{"formula": "(0001)-oriented β-Si3N4 capped with F and NH at respective areal densities of 6.0 and 6.0 per nm²", "case": "etch step (*N)2(*NH)SiF + HF(g) → (*N)(*NH)SiF2 + *NH (HF breaking the Si-N back bond (to *N)), supercell cross-section 1.50 nm²", "xc": "RPBE//r²SCAN+rVV10", "remark": "r2SCAN+rVV10 missed its lab check on barriers", "E_a (from the adsorbed state) [eV]": 1.33, "transition-state energy relative to the separated reactants [eV]": 1.35}
{"formula": "hydroxylated α-cristobalite SiO2(101) with 4.9 single silanols per nm²", "case": "reaction O-VCl3* + H2O → O-VCl2(OH)* + HCl (co-reactant's ligand exchange; following O-H* + VCl4 → O-VCl3* + HCl; the grafted V is bonded to one O and one OH of the surface), periodic surface cell, 1.63 nm²", "xc": "HSE06-D3(BJ)//r²SCAN+rVV10 with a CCSD(T) cluster correction", "remark": "r2SCAN+rVV10 missed its lab check on barriers", "E_a from the adsorbed state [eV]": 0.88, "transition-state energy relative to the separated reactants [eV]": -0.13, "activation energy of the reverse reaction starting from the adsorbed products [eV]": 0.18, "overall energy barrier including desorption (largest rise from any state to a later one) [eV]": 1.13}
{"formula": "slab of Si(110) whose top-layer atoms are each capped with one H", "case": "etch step (*Si)(*SiH)2Si(OH) + H2O(g) + NH3(g) → (*SiH)2Si(OH)2 + *SiH + NH3(g) (H2O breaking the Si-Si back bond, with NH3 as the proton's relay), supercell cross-section 1.25 nm²", "xc": "HSE06-D3(BJ)//r²SCAN+rVV10 with a CCSD(T) cluster correction", "remark": "r2SCAN+rVV10 missed its lab check on barriers; a higher saddle may lie on the way; the saddle covers only a later part of the step", "E_a (from the adsorbed state) [eV]": 1.76, "transition-state energy relative to the separated reactants [eV]": 0.97}
{"formula": "amorphous Al2O3 surface with an OH density of 7.2 nm⁻²", "case": "reaction O-H* + SiH3(NiPr2) → O-SiH3* + HNiPr2 (first ligand exchange), periodic surface cell, 1.11 nm²", "xc": "r²SCAN+rVV10", "remark": "this method missed its lab check on barriers; one patch of a glass that a learned potential made", "E_a from the adsorbed state [eV]": 0.40, "transition-state energy relative to the separated reactants [eV]": -0.51, "activation energy of the reverse reaction starting from the adsorbed products [eV]": 0.63, "overall energy barrier including desorption (largest rise from any state to a later one) [eV]": 0.40}
{"formula": "Ge(110), with one H on each top Ge atom", "case": "etch step (*Ge)(*GeH)GeF2 + HF(g) → (*GeH)GeF3 + *GeH (HF breaking the Ge-Ge back bond; once the site has reacted with 1 HF), 1.36 nm² cell", "xc": "rev-vdW-DF2//r²SCAN+rVV10", "remark": "r2SCAN+rVV10 missed its lab check on barriers; a higher saddle may lie on the way", "E_a (from the adsorbed state) [eV]": 1.42, "transition-state energy relative to the separated reactants [eV]": 1.05, "reverse activation energy [eV]": 1.53}
{"formula": "clean (001) surface of InAs in the β2(2×4) structure", "case": "reaction Ga(CH3)3(g) → Ga(CH3)2* + CH3* (dissociative adsorption; Ga(CH3)2 goes to the As atom and CH3 to the In atom) at a threefold atom at the trench's edge and the dimer atom that it bears (bare In and bare As), periodic surface cell, 2.96 nm²", "xc": "RPBE//r²SCAN+rVV10", "remark": "r2SCAN+rVV10 missed its lab check on barriers", "E_a from the adsorbed state [eV]": 0.03, "transition-state energy relative to the separated reactants [eV]": 0.28, "reverse activation energy [eV]": 0.43, "max(E_j − E_i) over all states i and later states j of the reaction path [eV]": 0.28}
{"formula": "Si0.5Ge0.5(100)-(2×1), with one Cl on each dimer atom", "case": "etch step (*Ge)2SiCl2 → the surface without it + SiCl2(g) (SiCl2 leaving; once the site has reacted with 1 HCl), at the Si that starts bonded to Cl at 2.05, Cl at 2.07, Ge at 2.40 and Ge at 2.41 Å, whose 2.41 Å bond breaks, whose 2.40 Å bond breaks, 1.22 nm² cell", "xc": "RPBE//r²SCAN+rVV10", "remark": "r2SCAN+rVV10 missed its lab check on barriers; includes the strain of a crowded layer; one random arrangement of the alloy; the saddle may be that of another motion", "activation energy E_a [eV]": 1.14, "reverse barrier height measured from the adsorbed product state [eV]": 0.20, "overall energy barrier (largest increase from any state to a subsequent one, including desorption) [eV]": 1.14}